Simulation summary

compound	symmetry	case	method	remark	result
the reaction Ir(MeCp)(cod)* → Ir(cyclo[CH2CH2CHCHCH2CHCHCH])(MeCp)* + H* on Ir(100)	-	cod: 1,5-cyclooctadiene	harmonic transition-state theory on rev-vdW-DF2	this method missed its lab check on barriers; an adsorbate's ring lies on the surface, and has nearly left its metal; close to its periodic image, so may depend on the cell's size	log10 of the backward rate constant in s⁻¹ (300 °C, per site at unit coverages) -21.2
B-O bond-breaking reaction in wet etching of borosilicate glass (modeled as a B(OH)2-OSi(OH)3 cluster) by aqueous HF	-	1 additional explicit water molecule(s), etchant 1 mol/L, associative pathway	r2SCAN-D4/SMD//B3LYP-D4	this method missed its lab check; the change with temperature is unreliable	log10 of the Eyring rate per bond in s⁻¹ (80 °C, 1 mol/L of etchant) 2.5
thermal ALD of Co on Co(0001) from CoCl2, then HCOOH	-	doses: 10 Pa for 2 s then 100 Pa for 10 s, with 5 s purges	a mean-field microkinetic model on RPBE//rev-vdW-DF2 (worse than guessing on published processes)	this model missed its lab check; growth may be false or begin too cold, as the functionals may put it too far downhill; no growth of Co; not yet steady	net Co growth per cycle (400 °C) -0.0055 atoms/nm²
aqueous cleavage of the Si-C bond of Si(OH)2-CH2 in the ring Si(OH)2CH2(SiH2CH2) (a cluster model of SiC or SiCO) by water	-	neat H₂O, 3 added explicit H₂O, associative route other than the lowest-lying one located	ωB97M-V/SMD//B3LYP-D4	this method missed its lab check	Gibbs energy barrier at 25 °C (largest rise from the reactants or any minimum reached first) 126.9 kJ/mol
wurtzite GaN	-	B_Ga–Mn_Ga pair, charge 0, spin 2, about C1 symmetry, nucleus: Mn with 4 N at 1.98 to 2.00 Å, part of the defect and with the most spin	HSE06 hybrid DFT	transition-metal guests' couplings missed their lab check; the orbital term is left out, and may be large	principal ⁵⁵Mn hyperfine value (smallest in size) -61.0 MHz; principal ⁵⁵Mn hyperfine value (middle in size) -101 MHz; principal ⁵⁵Mn hyperfine value (largest in size) -124 MHz; core-polarization part of the isotropic ⁵⁵Mn hyperfine coupling -238 MHz
SiO2 on the {0001} faces of 4H-SiC	-	C atom (bonded to 3 C at 1.55 to 1.57 Å; 0.5 Å from the defect's centre; 6.6 Å into the 4H-SiC from the interface at the C face (000-1) of 4H-SiC) at a Si vacancy (charge +1; spin moment 1 μB; 6.4 Å into the 4H-SiC from the interface at the C face (000-1) of 4H-SiC) in a stack	r2SCAN ΔSCF on HSE06 geometries	atoms' shifts narrowly missed their lab check; one small model of the interface; the mean of any spin-split line; atoms move off their sites	core-level C 1s binding-energy shift (relative to the same atom without the defect) 2.60 eV
thermal ALD of Rh on Rh(211) from Rh(EtCp)(cod), then H2O	-	doses: 10 Pa for 2 s then 100 Pa for 10 s, with 5 s purges, cod: 1,5-cyclooctadiene	a mean-field microkinetic model on rev-vdW-DF2 (worse than guessing on published processes)	this model missed its lab check; every site acts as a step edge in the model; the precursor already loosens a ligand as it lands; the model has no sink for the precursor's carbon, so any that stays limits growth; self-limited growth	net Rh growth per cycle (300 °C) 1.4 atoms/nm²; net Rh growth per cycle (400 °C) 1.3 atoms/nm²
quartz (SiO2)	P3_221, trigonal	Al_Si–K_i pair, net charge 0 e	r2SCAN meta-GGA	such values missed their lab check	initial-state O 1s binding-energy shift from the perfect crystal (mean over 2 atoms 3.0 Å from the defect's centre, the higher in value of 2 sorts there) 0.07 eV; initial-state O 1s binding-energy shift from the perfect crystal (one atom 3.3 Å from the defect's centre) 0.19 eV; initial-state O 1s binding-energy shift from the perfect crystal (one atom 3.6 Å from the defect's centre) 0.45 eV; initial-state O 1s binding-energy shift from the perfect crystal (one atom 3.7 Å from the defect's centre) 0.51 eV; initial-state O 1s binding-energy shift from the perfect crystal (one atom 3.8 Å from the defect's centre) 0.50 eV; initial-state Si 2p binding-energy shift from the perfect crystal (one atom 4.0 Å from the defect's centre) -0.65 eV
bare (111)-oriented Cu	-	band of the C-O stretch of CO bonded to Mo (the lower in wavenumber of 2 such; 4 modes per cell) at the reacting site after the step Mo(CO)6 → Mo(CO)5* + CO*, 0.9 nm² supercell	rev-vdW-DF2	not checked against measurements; the product may have lower forms	infrared intensity (per cell, field normal to the surface) 14 km/mol
diamond-cubic Ge	Fd-3m, cubic	N_Ge–V_Ge pair, at the measured lattice, charge -2, spin 1/2, about Cs symmetry, nucleus: Ge with 4 Ge at 2.46 to 2.53 Å, 2.53 Å from the atom with the most spin, mean of 2 alike	PBEsol on HSE06 geometries	probably depends on the cell's size; sensitive to the k-mesh	net spin on the atom (in its Voronoi cell) 0.057 electrons
amorphous In-Zn oxide (In:Zn = 1:1)	-	O atom (bonded to 4 In; 2.86 Å from the defect) at an O vacancy holding two H (charge 0; as two H on metals; the missing O was bonded to 3 In and 1 Zn; nearest metals Zn at 1.9 Å, In at 2.1 Å, In at 2.2 Å, In at 2.8 Å and In at 3.0 Å)	HSE06 on r2SCAN geometries	such values missed their lab check; a learned potential made the glass	quadrupole coupling C_Q of ¹⁷O -1.48 MHz
amorphous In-Ga oxide (In:Ga = 1:2)	-	O atom (bonded to 1 In and 2 Ga; 2.90 Å from the defect) (the lower in coupling of 2 such) at an O vacancy holding two H (charge 0; as two H on metals; the missing O was bonded to 2 In and 1 Ga; nearest metals Ga at 1.9 Å, Ga at 2.7 Å, In at 2.9 Å, Ga at 3.2 Å and In at 3.3 Å)	r2SCAN meta-GGA	such values missed their lab check; a learned potential made the glass	quadrupole coupling C_Q of ¹⁷O 4.53 MHz; field-gradient asymmetry η 0.77
HfO2	Pca21	Al on Hf's site next to Sc on Hf's site, charge -1, spin 1/2, about C1 symmetry, nucleus: O with 1 Sc at 2.04 Å and 2 Hf at 2.09 to 2.15 Å, 2.81 Å from the atom with the most spin	HSE06 hybrid DFT	this charge is never the stable one; the electron may be partly the host's own	net p spin on the atom (in its PAW sphere) 0.029 electrons
Si dangling bond (backed by three O) with added O near the interface of SiO2 on Si0.75Ge0.25(001) strained to Si	-	distance from interface 2 into the amorphous SiO2: 3.6 Å	HISS	one site in one model; the site was built around H, so may be tight; a lower structure may be missing; the passivant also bonds to other atoms; not checked against measurements	binding energy (positive if bound) relative to a free O atom (charge -1 before and after) 7.21 eV; binding energy (positive if bound) relative to a free O atom (Fermi level at the VBM of Si0.75Ge0.25) 5.21 eV; binding energy (positive if bound) relative to a free O atom (Fermi level at mid-gap of Si0.75Ge0.25) 5.81 eV; binding energy (positive if bound) relative to a free O atom (Fermi level at the CBM of Si0.75Ge0.25) 6.39 eV
amorphous Al2O3 with 7.2 OH groups/nm²	-	C atom (in a molecule with no bond to the surface; bonded to 3 H and Si; one of 3 alike) of intact adsorbed SiMe3(NEt2), surface concentration Γ = 0.90 nm⁻²	r2SCAN on r2SCAN+rVV10 geometries	one small patch, and a learned potential made the glass; the surface is metastable, as it has a lower form	Bader charge of C (ground state) -0.67 e; Bader charge of C (with the core hole, counting its charge) -1.39 e; adsorbate's gain of Bader electrons with the core hole (which overstates the charge transfer) 0.06; range of the initial-state C 1s shifts over the like atoms (highest less lowest) 0.20 eV
Pd_6/RuAl(110) (clean surface)	-	lowest-energy structure lying parallel to the surface	DFT (PBEsol)	-	shortest Pd-Pd distance within the cluster 2.72 Å; shortest distance to a surface Al atom 2.43 Å; net Bader charge on the cluster -3.02 e; net Hirshfeld spin moment on the cluster 0.0 μB; adhesion energy against the free cluster frozen in this shape (positive if bound) 17.74 eV